DFT results

GaN(0001), with OH on three in four of the top Ga atoms and H2O on the rest, surface O atom (bonded to 2 H and Ga; donating 2 H bonds to O; 0.1 Å below the adsorbate-free surface's top heavy atom) beside the adsorbed product of the step O-H* + Si2Cl6 → O-Si(SiCl3)Cl2* + HCl (SiCl3 = trichlorosilyl), coverage 0.95 per nm² by r2SCAN+rVV10 (remark: the slab has an unscreened polarization field; the surface is metastable, as it has a lower form; the product may have lower forms) → bond length O-H 1.01 Å, bond length O-Ga 1.93 Å, shortest hydrogen-bond length from H to its acceptor (donated to O) 1.68 Å
half-monolayer (2×1) phase of O in triply coordinated sites on W(110), O atom (in CH2O; bonded to H and C; donating an H bond to O) of reacted HCOOH (split into CH2O (on W) and O (on W)), θ = 0.88 nm⁻² by r2SCAN+rVV10 (remark: other products may be lower) → bond length O-H 0.98 Å, bond length O-C 1.32 Å, hydrogen-bond length from H to its acceptor (donated to O) 1.80 Å, height above the adsorbate-free surface's top heavy atom 1.9 Å
hydroxylated wurtzite ZnO(0001), with 5.6 bridging OH per nm², surface O atom (bonded to H and Zn; accepting an H bond from O; 0.6 Å above the adsorbate-free surface's top heavy atom) beside reacted B2H6 (rearranged), coverage 0.92 per nm² by r2SCAN+rVV10 (remark: the slab has an unscreened polarization field; other products may be lower) → bond length O-H 0.96 Å, bond length O-Zn 1.94 Å, hydrogen-bond length from H to its acceptor (accepted from O) 1.42 Å
amorphous HfO2 surface with OH at an areal density of 6.7 nm⁻², surface O atom (bonded to H and Hf, and to Zn of the adsorbate; donating an H bond to O; 0.1 Å below the adsorbate-free surface's top heavy atom) beside the adsorbed product of the step O-H* + ZnEt2 → O-ZnEt* + C2H6, θ = 0.84 nm⁻² by r2SCAN+rVV10 (remark: one small patch, and a learned potential made the glass; the product may have lower forms) → bond length O-H 0.98 Å, bond length O-Hf 2.10 Å, bond length O-Zn (to the adsorbate) 2.00 Å, hydrogen-bond length from H to its acceptor (donated to O) 1.86 Å
bare, unpassivated (-111) surface of the monoclinic polymorph of ZrO2, surface O atom (bonded to H and 2 Zr; 0.1 Å above the adsorbate-free surface's top heavy atom) beside reacted EtCOOH (split into C3H5O2 (on Zr) and H (on O)), θ = 0.75 nm⁻² by r2SCAN+rVV10 (remark: other products may be lower) → bond length O-H 0.96 Å, shortest bond length O-Zr 2.18 Å, longest bond length O-Zr 2.22 Å
2H-WSe2 [P63/mmc], O on Se's site next to interstitial H, 2H polytype, at the measured lattice, charge 0, C3v symmetry by RPBE → bond length O-H (at the defect, 72-site cell, one k-point) 0.998 Å
(111) face of silicon in which each topmost atom carries one OH, surface O atom (bonded to H, and to In of the adsorbate; accepting 2 H bonds from O, donating an H bond to O; 1.3 Å above the adsorbate-free surface's top heavy atom) beside reacted InMe3 (split into C2H7InO (with OH from the slab, with no bond to the surface) and CH3 (on Si)), θ = 0.87 nm⁻² by r2SCAN+rVV10 (remark: an idealized termination; other products may be lower) → bond length O-H 0.97 Å, bond length O-In (to the adsorbate) 2.10 Å, shortest hydrogen-bond length from H to its acceptor (accepted from O) 1.62 Å, hydrogen-bond length from H to its acceptor (donated to O) 1.84 Å
α-Al2O3 (0001) (hydroxylated, bridging OH: 15.3 nm⁻²), O atom (in CH3AlClO3; bonded to H and O; accepting an H bond from O, donating an H bond to Cl) of the adsorbed product of the step O-AlMeCl* + O3 → O-AlCl(CH2-OOOH)* (earlier: AlMe2Cl monomer binds at O-H and loses Me as CH4), θ = 0.73 nm⁻² by r2SCAN+rVV10 (remark: the product may have lower forms) → bond length O-H 0.99 Å, bond length O-O 1.44 Å, hydrogen-bond length from H to its acceptor (accepted from O) 1.90 Å, hydrogen-bond length from H to its acceptor (donated to Cl) 2.20 Å, height above the adsorbate-free surface's top heavy atom 2.6 Å
(0001)-oriented hexagonal La2O3 with a hydroxylated surface carrying 10.0 OH sites per nm², surface O atom (bonded to H and La, and to Hf of the adsorbate; donating an H bond to O; 0.2 Å above the adsorbate-free surface's top heavy atom) beside the adsorbed product of the step O-Hf(C5H5)(NMe2)2* + H2O → O-Hf(C5H5)(NMe2)(OH)* + HNMe2 (earlier: HfCp(NMe2)3 binds at O-H and loses NMe2 as HNMe2), θ = 0.83 nm⁻² by r2SCAN+rVV10 (remark: one of several forms of this termination; the surface is metastable, as it has a lower form; the product may have lower forms) → bond length O-H 0.97 Å, bond length O-La 2.52 Å, bond length O-Hf (to the adsorbate) 2.14 Å, hydrogen-bond length from H to its acceptor (donated to O) 1.96 Å